Calculated properties

Q: What does LDA give for P substituting for Se (site 4 of 6) in Hf4SSe6Te [Pm] (1 in 12)?
A: The calculated electronic gap between occupied and empty levels is 0.000 eV.

Q: What does HSE06 give for a neutral Si vacancy defect (Vac(Si)) (site 1 of 2) in Si4C3Ge [P6_3mc, no. 186] (cell size N_atoms = 32) (remark: doubtful: the moment doesn't fit the electron count, so bands are partly filled on this k-mesh)?
A: The calculated electronic gap between occupied and empty levels is 0.000 eV, the net magnetic moment of the simulation cell (spin only) is 1 μ_B and the max. atomic spin moment ms is 0.319 μ_B.

Q: What does r²SCAN give for a neutral Hg vacancy defect (Vac(Hg)) (next to 1 Se and 3 Te) in CdHg2SeTe2 [P3m1, no. 156] (cell size N_atoms = 24) (remark: doubtful: the moment doesn't fit the electron count, so bands are partly filled on this k-mesh)?
A: The calculated electronic gap between occupied and empty levels is 0.000 eV.

Q: What does PBEsol give for Ge substituting for Sb (site 1 of 2) in Y4Sb2S3 [P-6m2] (25% Ge)?
A: The calculated electronic gap between occupied and empty levels is 0.000 eV.